VNb2Ta2N5 (space group P-6m2), neutral vanadium-on-Ta antisite defect, vs. pure elements, 40 atoms/cell by SOGGA (remark: doubtful: it includes the strain energy of another functional's geometry) => defect formation energy 0.35 eV
Ni5Pt3Fe4 (space group Pm), neutral missing Ni atom (site 3 of 3), vs. pure elements, 24 atoms/cell by PET-OMat-S (machine-learned potential) => defect formation energy 1.64 eV
Al4CuNi3 (space group Pmmm), neutral missing Al atom (next to 4 Cu and 4 Ni), vs. pure elements, 32 atoms/cell by HSE06 hybrid DFT (remark: doubtful: it includes the strain energy of another functional's geometry) => defect formation energy 1.91 eV
Cd2PbSe3 (space group C2/c), neutral missing Se atom (site 2 of 2), vs. pure elements, 36 atoms/cell by SevenNet-0+D3(BJ) (machine-learned potential) => defect formation energy 1.40 eV
RhNi3Ge4 (space group Pm), neutral Rh vacancy, 32-atom cell, from the pure elements by vdW-DF2 (remark: doubtful: it includes the strain energy of another functional's geometry) => defect formation energy 0.27 eV
HfSeTe (space group C2/m), neutral Hf self-interstitial, vs. pure elements, 36 atoms/cell by r2SCAN meta-GGA (remark: doubtful: it includes the strain energy of another functional's geometry) => defect formation energy -0.29 eV
MoTa3Si2 (space group Fmm2), neutral missing Ta atom (next to 3 Mo, 4 Si and 8 Ta), vs. pure elements, 36 atoms/cell by DFT (PBEsol) => defect formation energy 3.38 eV
Pd2PtMn (space group P4/mmm), neutral missing Pt atom, vs. pure elements, 32 atoms/cell by SevenNet-l3i5 (machine-learned potential) => defect formation energy 1.60 eV